Calculated properties

Crystal  Space group  Theory  Theoretical E_g^dir [eV]  Theoretical band gap with SOC [eV]  Theoretical minimum direct band gap with spin-orbit coupling [eV]
orthorhombic Sc2PoS2  Immm  HSE06  1.60  0.71  1.29